Computed values

Cu [Fm-3m], cleavage along a (100) plane doped with In at Cu sites, Γ_In = 3.92 nm⁻² (1 per 4 primitive 2D cells), cell charge q = 0, cleavage between atomic planes spaced by 1.79 Å, pre-cleavage state with In in the host by DFT-r2SCAN → Bader charge of In 0.42 e, shortest In-Cu distance 2.527 Å, expansion normal to the sheet 0.33 Å